At the DFT (PBEsol) level, SnGe2Si3N8 [C2] shows a compression modulus of 211 GPa. According to DFT-LDA, a freestanding sheet of NbS<sub>2</sub>Se<sub>2</sub>Ta (under an in-plane biaxial strain of -0.8%) has a density of states within about 0.2 eV of the Fermi energy of 0.535 states/eV per atom, an E<sub>strained</sub> − E<sub>unstrained</sub> of 1.726 meV/atom and a mean in-plane stress (σ<sub>xx</sub> + σ<sub>yy</sub>)/2 (negative in compression) of -0.921 N/m. At the HSE06@PBE level, ClITl<sub>2</sub> [R-3m, rhombohedral] (in the unit cell of K<sub>2</sub>ClI) shows a computed direct band gap of 2.198 eV. At the SevenNet-0 (machine-learned potential) level, InGaZnO<sub>4</sub> (IGZO) [Imma, orthorhombic] shows a formation energy per atom of -1.65 eV/atom. At the Stillinger-Weber (force field) level, Cd<sub>5</sub>SSe<sub>5</sub>Zn [Cm, monoclinic] (uniaxial strain ∥ [010]: +2.4%) shows an E<sub>strained</sub> − E<sub>unstrained</sub> of 4.003 meV/atom and a uniaxial stress (tension positive) of 2.010 GPa. At the DFT (PBE) level, Pb<sub>2</sub>ZrTiO<sub>6</sub> (PZT 50/50) [P4mm, tetragonal] (-3.6% isotropic strain within the (100) plane) (remark: doubtful) shows a c of 8.590 angstrom. According to PET-OMat-S (machine-learned potential), zinc-blende gallium nitride (-2.4% isotropic strain within the (110) plane) has an E<sub>strained</sub> − E<sub>unstrained</sub> of 16.33 meV/atom and an average in-plane stress (tensile positive) of -9.565 GPa. At the MACE-MPA-0 (machine-learned potential) level, BiScO3 [I4/mcm] (remark: without LO-TO splitting) shows an ω<sub>max</sub>(Γ) of 706 cm-1. According to r2SCAN meta-GGA, Ga2ScInO6 [R3] (-3% biaxial strain in the (0001) plane, other dimensions held) has an E<sub>strained</sub> − E<sub>unstrained</sub> of 34.07 meV/atom and an average in-plane stress (tensile positive) of -17.84 GPa. At the DFT-LDA level, GePt<sub>6</sub>Si<sub>2</sub> [P-6, hexagonal] shows a density of states within about 0.2 eV of the Fermi energy of 0.211 states/eV per atom. At the GW (G0W0@PBEsol) level, GaIn<sub>3</sub>SSe<sub>3</sub> [P3m1, trigonal] (+0.8% isotropic strain within the (0001) plane) shows a computed E<sub>g</sub> of 0.76 eV. According to PET-OMAD-S (machine-learned potential), Co<sub>2</sub>PdPtSi<sub>2</sub> [P-4m2, tetragonal] (uniaxial strain ∥ [001]: +1.5%) has an E<sub>strained</sub> − E<sub>unstrained</sub> of 2.562 meV/atom and a uniaxial stress (tension positive) of 4.014 GPa.